DFT results

We ran MACE-MPA-0 (machine-learned potential) on LaTiSnO$_6$ (I$\bar{4}$) (remark: doubtful: the cell and its end members may not have kept one structure) and found that its alloy formation enthalpy from the I$\bar{4}$2m parent compounds LaTi$_2$O$_6$ and LaSn$_2$O$_6$ is 8.631 meV/atom.